1. Sr2CuZn3 (Fmmm): DFT (r2SCAN) mean atomic volume 24.5 Å3/atom
2. K₂NaLaBr₆ (P2₁/c): r2SCAN+rVV10 mean atomic volume 33.6 Å3/atom
3. Li₄Ni₂(HPO₄)₃(PO₄) (P1): r2SCAN+U mean atomic volume 9.8 Å3/atom
4. La₁₂Ga₉Ge₁₁ (Amm2): DFT (r2SCAN) mean atomic volume 24.2 Å3/atom
5. Cu₂Nb₃Se₆ (Cmc2₁): DFT (r2SCAN) mean atomic volume 20.0 Å3/atom
6. CsCu₂VBr₈ (C2/m): r2SCAN+rVV10 mean atomic volume 29.6 Å3/atom
7. La₃Rh₄Si₄ (Immm): DFT (r2SCAN) mean atomic volume 19.6 Å3/atom
8. MgAl₂Si₆O₁₆ (P1): DFT (r2SCAN) mean atomic volume 13.7 Å3/atom
9. V₄WMn₃ (P4/mmm): DFT (r2SCAN) mean atomic volume 13.6 Å3/atom
10. LaCuAsO (P4/nmm): DFT (r2SCAN) mean atomic volume 18.0 Å3/atom
11. BaYScO₄ (Pnma): DFT (r2SCAN) mean atomic volume 14.6 Å3/atom
12. CuMnCr₂O₆ (P1): r2SCAN+U mean atomic volume 9.7 Å3/atom
13. C14H10Br2CuN4 (P21/c): r2SCAN+rVV10 mean atomic volume 10.8 Å3/atom
14. BeInAlS₄ (I4̄): DFT (r2SCAN) mean atomic volume 21.0 Å3/atom
15. Ba7Au3 (P63mc): DFT (r2SCAN) mean atomic volume 44.9 Å3/atom
16. ordered Zr₀.₅Ti₀.₅Fe₂ (F4̄3m): DFT (r2SCAN) mean atomic volume 14.1 Å3/atom
17. Ba₆AgSi₂ (Immm): DFT (r2SCAN) mean atomic volume 42.7 Å3/atom
18. Y₃MgAl₈ (P3m1): DFT (r2SCAN) mean atomic volume 19.8 Å3/atom
19. Sr₂InPuS₅ (Cmc2₁): r2SCAN+rVV10 mean atomic volume 24.5 Å3/atom
20. AgNi₂Se₃ (P3̄m1): DFT (r2SCAN) mean atomic volume 18.4 Å3/atom
21. SrAg4In6 (P-6m2): DFT (r2SCAN) mean atomic volume 23.5 Å3/atom
22. BaMg₆Cd₂ (P4/mmm): DFT (r2SCAN) mean atomic volume 26.3 Å3/atom
23. ScTiRh₆ (P4/mmm): DFT (r2SCAN) mean atomic volume 14.4 Å3/atom
24. MgOsF₆ (R3̄): DFT (r2SCAN) mean atomic volume 12.7 Å3/atom